formula	symmetry	case	method	remark	surface energy per unit area [J/m^2]	lab value
Ti3Zr2C2N3	C2/m	(100) surface, 13.5 Å film	MACE-MPA-0 (machine-learned potential)	-	3.36	-
(001)-oriented Ba5P4 surface	#64	12.5 Å thin film	PET-OMat-S (machine-learned potential)	-	0.33	-
(100)-oriented BaLaS2F surface	#129	4.2 Å thin film	DFT-r2SCAN	-	0.59	-
(100)-oriented Sc2In3 surface	#83	17.7 Å thin film	PET-OMAD-S (machine-learned potential)	-	1.07	-
(100)-oriented In4AlSb5 surface	#119	9.1 Å thin film	DFT-r2SCAN	-	0.46	-
Ag2CdI4	I-42m	(101) surface, 5.7 Å film	r2SCAN+SOC	doubtful: it includes the strain energy of another functional's geometry	0.10	-
(10-10)-oriented ScAl2 surface	#194	9.2 Å thin film	DFT (LDA)	doubtful: it includes the strain energy of another functional's geometry	1.53	-
(110)-oriented Mg3Sc4Al surface	#123	4.9 Å thin film	DFT-r2SCAN	-	1.19	-
(110)-oriented Ta2MnFe surface	#225	6.4 Å thin film	DFT-r2SCAN	-	2.69	-
Y4AgZn	P4/mmm	(110) surface, 7.5 Å film	DFT-HSE06	doubtful: it includes the strain energy of another functional's geometry	0.98	-
(001)-oriented Sr8N4O surface	#216	16.2 Å thin film	DFT (LDA)	doubtful: it includes the strain energy of another functional's geometry	0.52	-
ScMoO4F	C2/m	(110) surface, 10.5 Å film	r2SCAN+D3(BJ)	-	0.70	-
BaRhO6I	P312	(11-20) surface, 10.5 Å film	DFT-PBEsol	-	0.85	-
Zr2AuAl2	P4/mbm	(100) surface, 16.4 Å film	DFT-HSE06	doubtful: it includes the strain energy of another functional's geometry	1.98	-
IrRh	Pmmn	(110) surface, 11.0 Å film	DFT (LDA)	-	3.01	-
(101)-oriented SrCu4Ga4 surface	#87	7.9 Å thin film	PET-OMat-S (machine-learned potential)	-	0.85	-
(100)-oriented Ca2Ir2Ni surface	#71	4.3 Å thin film	DFT-PBEsol	-	1.42	-
(10-10)-oriented body-centered cubic V surface	-	11.1 Å thin film	DFT-HSE06	doubtful: it includes the strain energy of another functional's geometry	2.83	V (bcc, Im-3m): mean surface energy = 2.5 J/m²
(010)-oriented ScInN2 surface	#26	12.2 Å thin film	PET-OMAD-S (machine-learned potential)	-	1.36	-
(101)-oriented AuAg5 surface	#123	11.2 Å thin film	SCAN+rVV10	doubtful: it includes the strain energy of another functional's geometry	1.32	-
GaAl2BN4	I-4	(100) surface, 10.6 Å film	WC	doubtful: it includes the strain energy of another functional's geometry	4.68	-
(001)-oriented BaNiGe surface	#64	11.6 Å thin film	MACE-MPA-0 (machine-learned potential)	-	0.85	-
(11-20)-oriented RbSbTe2 surface	#160	6.7 Å thin film	PET-MAD-S 1.6 (machine-learned potential)	-	0.29	-
(001)-oriented NaCdAs surface	#62	4.0 Å thin film	DFT-r2SCAN	-	0.45	-